Simulation summary

formula	space group	case	functional	remark	Fermi velocity averaged over the Fermi surface [10⁵ m/s]
trigonal AlPtTi₂	P3m1	in the Ti₂CuAl lattice	PBE+rVV10L	doubtful	2.674
hcp Re	-	biaxially strained by -1.5% in the (10-10) plane	GGA-PBE	doubtful	4.815